Simulation summary

crystal & space group & system & theory & result \\
\hline
SrZnSi₂O₆ & C2/c, monoclinic & - & HSE06@PBE & calculated bandgap 6.15 eV \\
tetragonal FeTe & - & - & rev-vdW-DF2 & ΔEf -0.04 eV atom⁻¹ \\
WMo2N3 & P63/mmc & at 7.5 GPa & r²SCAN & volume per atom 9.9 Å^3/atom \\
Ir7GeSi & P3m1 & - & MACE-MPA-0 (machine-learned potential) & volume per atom 15.0 Å^3/atom \\